PW91 gives Mn₂Ni₂N (manganese nickel nitride) (Cmmm) (at 6 GPa) a density of states within about 0.2 eV of the Fermi level of 0.736 states/eV per atom, a spin polarisation near the Fermi level of -27.47 % and a largest spin moment on one atom of 2.521 μB. LAK predicts that GeC (Cm) has a density of states within about 0.2 eV of the Fermi level of 0.146 states/eV per atom. MACE-MPA-0 (machine-learned potential) gives PbZn₄Se₅ (lead zinc selenide) (Imm2) a lowest optical phonon at the zone centre (negative if imaginary) of 19.27 cm⁻¹. r2SCAN predicts that CaGa₂P₂ (calcium gallium phosphide) (P6₃/mmc) (remark: without LO-TO splitting) has a top optical phonon of 334 cm⁻¹. rSCAN gives the Ti-Mo compound TiMo₂ (Fmmm) a density of states within about 0.2 eV of the Fermi level of 0.943 states/eV per atom and a mean Fermi velocity of 4.905 10⁵ m/s. LDA predicts that the V-Pt-Ni compound VPtNi (Imm2) (-1% uniaxial strain along [100]) has a density of states within about 0.2 eV of the Fermi level of 0.765 states/eV per atom and a mean Fermi velocity of 3.791 10⁵ m/s. r2SCAN gives HfCo₆Ge₄Si₂ (P6̄m2) (-1% biaxial strain in the (11-20) plane) a strain normal to the (11-20) plane of 0.659 %. LDA predicts that CaSn2CdO4 (Pm) (at 3 GPa) has a lattice constant a of 4.942 Å, a lattice constant b of 3.573 Å, a lattice constant c of 7.665 Å, a density of 5.702 g/cm³, a mean distance to the nearest neighbour of 2.109 Å and a shortest distance from O to its first shell of neighbours of 2.025 Å.